Simulation summary

At the DFT-r2SCAN level, Sc$_2$InS (space group R$\bar{3}$m, no. 166) shows an absorption of a small sphere in water (400 to 700 nm) of 21 μm²/μm³ and an absorption of a small sphere in water (700 to 1350 nm) of 5.7 μm²/μm³. At the DFT-r2SCAN level, Hf$_2$Ir$_3$Si (space group R$\bar{3}$m, no. 166) shows an absorption of a small sphere in water (400 to 700 nm) of 15 μm²/μm³ and an absorption of a small sphere in water (700 to 1350 nm) of 4.0 μm²/μm³. At the DFT-r2SCAN level, ScZrRuCu (space group F-43m) shows an absorption of a small sphere in water (400 to 700 nm) of 15 μm²/μm³ and an absorption of a small sphere in water (700 to 1350 nm) of 5.8 μm²/μm³. According to DFT-r2SCAN, ScIr$_2$Al (space group P4/mmm, no. 123) has an absorption of a small sphere in water (400 to 700 nm) of 14 μm²/μm³ and an absorption of a small sphere in water (700 to 1350 nm) of 6.1 μm²/μm³. According to DFT-r2SCAN, LaAu$_2$GaAl (space group P4/nmm, no. 129) has an absorption of a small sphere in water (400 to 700 nm) of 22 μm²/μm³ and an absorption of a small sphere in water (700 to 1350 nm) of 6.5 μm²/μm³. According to DFT-r2SCAN, Pd$_8$In$_2$Sb (space group C2/m, no. 12) has an absorption of a small sphere in water (400 to 700 nm) of 23 μm²/μm³ and an absorption of a small sphere in water (700 to 1350 nm) of 5.8 μm²/μm³. According to DFT-r2SCAN, TaMnFeGa (space group F$\bar{4}$3m, no. 216) has an absorption of a small sphere in water (400 to 700 nm) of 11 μm²/μm³ and an absorption of a small sphere in water (700 to 1350 nm) of 5.2 μm²/μm³. At the DFT-r2SCAN level, Sr3Pd4Al4 (space group Immm) shows an absorption of a small sphere in water (400 to 700 nm) of 25 μm²/μm³ and an absorption of a small sphere in water (700 to 1350 nm) of 6.2 μm²/μm³. According to r²SCAN+rVV10, Ba$_2$ZnInN (space group P2$_1$/m, no. 11) has an absorption of a small sphere in water (400 to 700 nm) of 23 μm²/μm³ and an absorption of a small sphere in water (700 to 1350 nm) of 11 μm²/μm³. According to DFT-r2SCAN, Mg$_2$Pd$_3$Sn$_3$ (space group P6$_3$/mcm, no. 193) has an absorption of a small sphere in water (400 to 700 nm) of 16 μm²/μm³ and an absorption of a small sphere in water (700 to 1350 nm) of 4.1 μm²/μm³. According to DFT-r2SCAN, MnAl (space group Pmma, no. 51) has an absorption of a small sphere in water (400 to 700 nm) of 16 μm²/μm³ and an absorption of a small sphere in water (700 to 1350 nm) of 4.2 μm²/μm³. At the DFT-r2SCAN level, La$_3$GaSi (space group P2$_1$/m, no. 11) shows an absorption of a small sphere in water (400 to 700 nm) of 17 μm²/μm³ and an absorption of a small sphere in water (700 to 1350 nm) of 4.9 μm²/μm³. According to DFT-r2SCAN, Mg$_8$Au (space group I4/mmm, no. 139) has an absorption of a small sphere in water (400 to 700 nm) of 5.8 μm²/μm³ and an absorption of a small sphere in water (700 to 1350 nm) of 1.9 μm²/μm³. At the DFT-r2SCAN level, BaMg$_4$Al (space group Pmma, no. 51) shows an absorption of a small sphere in water (400 to 700 nm) of 12 μm²/μm³ and an absorption of a small sphere in water (700 to 1350 nm) of 3.4 μm²/μm³. At the DFT-r2SCAN level, FeNi$_2$GaN (space group P4/mmm, no. 123) shows an absorption of a small sphere in water (400 to 700 nm) of 12 μm²/μm³ and an absorption of a small sphere in water (700 to 1350 nm) of 5.8 μm²/μm³. According to DFT-r2SCAN, La2Mg4NiPd (space group Amm2) has an absorption of a small sphere in water (400 to 700 nm) of 19 μm²/μm³ and an absorption of a small sphere in water (700 to 1350 nm) of 5.1 μm²/μm³.